1. Zn2SiO4 in non-crystalline form, reaction Zn-O + H2O → Zn-OH + H-O of one molecule with one Zn-O bond, at one 2.09 Å bond picked for a low product, with the attacked Zn bonded to 4 O, and the leaving O to 1 Si and 2 Zn at angles of 97° and 137° to the bond: PBE0-D3(BJ) on r²SCAN+rVV10 geometries (remark: the same calculation in r2SCAN+rVV10 missed its lab check on reaction energies; a learned potential made the glass; other bonds change too; the search is unsure in glasses with a metal; includes a settling of the glass itself) net reaction energy E_rxn (reference: molecule in vacuum and empty glass matrix, negative values favorable) -1.48 eV